Calculated properties

With optB88-vdW, we obtain for the (100) facet of OsSbTe in #14 (12.1 Å slab) an electron affinity of 4.58 eV. With HSE06, we obtain for the (110) facet of silicon in #11 (9.7 Å layer with hydrogen surface passivation) an electron affinity of 3.41 eV. With r2SCAN, we obtain for the (11-20) facet of HgCdSSe in #156 (6.3 Å slab) an electron affinity of 4.17 eV. Calculations on the (100) surface of CoVO4 in C2/m (5.5 Å film) with HSE06 yield an electron affinity of 5.91 eV. With r2SCAN, we obtain for a (110) thin film of PbSbO2I (film thickness ~11 Å, plane indexed on the ordered lattice, Br replacing the outermost I atoms) an electron affinity of 3.30 eV. With HSE06, we obtain for zinc replacing gallium (next to 1 In, 2 S and 1 Se) in a sheet of Ga3In3SSe5 (sublattice concentration 1/9) (remark: doubtful) an electron affinity of 5.35 eV. Calculations on the (100) facet of Bi2Co2TaSc in #31 (8.6 Å slab) with HSE06 yield an electron affinity of 3.69 eV. Calculations on a sheet of ScSbSe3 in P21/m (2 layers) with rVV10 yield an electron affinity of 4.74 eV. With r2SCAN+rVV10, we obtain for a nanosheet of BiSb2GaSe6 in #8 (2L) (remark: doubtful) an electron affinity of 5.07 eV. With HSE06, we obtain for the (110) facet of iron(II) fluoride in #12 (3.7 Å slab) (remark: not the ground state) an electron affinity of 4.36 eV. With LDA, we obtain for the (100) facet of Al2MgGeN4 in #121 (11.3 Å slab) an electron affinity of 6.11 eV. With PBEsol, we obtain for the (101) surface of BaCaAsF in P4/nmm (8.4 Å film) (remark: doubtful: the cells may differ in a second way, such as a distortion that only some of them made, so their differences needn't come from the stated change) an electron affinity of 2.05 eV. With HISS, we obtain for a (010) thin film of copper indium sulfide (film thickness ~8 Å, plane indexed on the ordered lattice, O replacing the outermost S atoms) an electron affinity of 3.88 eV. Calculations on the (11-20) surface of GaAl3N2P2 in P3m1 (7.0 Å film) with PBEsol yield an electron affinity of 3.94 eV. With LDA, we obtain for the (11-20) surface of TlCdAsBr6 in P312 (13.9 Å film) an electron affinity of 4.16 eV. With HISS+SOC, we obtain for the (11-20) facet of iridium trifluoride in #167 (9.9 Å slab) an electron affinity of 5.20 eV.